Computed values

formula; symmetry; theory; result
SiCH2Cl3; #14; r2SCAN+rVV10; "effective mass of electrons along the crystallographic c axis 0.54 m₀; effective mass of electrons along the crystallographic b axis 0.61 m₀; effective mass of electrons normal to the (100) plane 0.79 m₀"
Ir2NbScSb2; #31; DFT (r2SCAN); "effective mass of electrons along the crystallographic c axis 0.45 m₀; a-axis electron effective mass 0.66 m₀; effective mass of electrons along the crystallographic b axis 1.1 m₀"
TlGaO2; Ima2; DFT (r2SCAN); "effective mass of electrons along the crystallographic c axis 0.50 m₀; effective mass of electrons along the crystallographic b axis 0.55 m₀; a-axis electron effective mass 0.56 m₀"
Np2MnRb2S6; #12; r2SCAN+rVV10; "a-axis electron effective mass 18 m₀; effective mass of electrons along the crystallographic b axis 21 m₀"
Rb2AgBr2Cl2; Pmm2; r2SCAN+rVV10; "effective mass of electrons along the crystallographic b axis 3.0 m₀; effective mass of electrons along the crystallographic c axis 5.0 m₀"
Rb4KAg3F12; I4/mmm; DFT (r2SCAN); "in-plane electron effective mass m*ab 1.3 m₀; effective mass of electrons along the crystallographic c axis 1.2 m₀"
RhMnAgCl6; #163; r2SCAN+U; "in-plane electron effective mass m*ab 4.0 m₀; effective mass of electrons along the crystallographic c axis 1.6 m₀"
AuRbBr3; #12; r2SCAN+rVV10; "effective mass of electrons along the crystallographic c axis 0.085 m₀; effective mass of electrons along the crystallographic b axis 0.24 m₀"
ZnTiVP3O12; #9; r2SCAN+U; "effective mass of electrons at an angle of 5° to the crystallographic c axis 21 m₀; me* (5° from a*) 40 m₀"
C12H16OSe2; #2; r2SCAN+rVV10; "effective electron mass along a direction 2° from [010] 0.86 m₀; me* (23° from a*) 11 m₀; electron effective mass at 22° from [10−1] 17 m₀"
Tl2BrCl; #123; r2SCAN+rVV10; "in-plane electron effective mass m*ab 0.37 m₀; effective mass of electrons along the crystallographic c axis 0.35 m₀"
FrIBr6; C2/m; r2SCAN+rVV10; "effective electron mass at 25° to the ab-plane normal 0.23 m₀; effective mass of electrons along the crystallographic b axis 0.31 m₀; electron effective mass at 5° from [10−1] 49 m₀"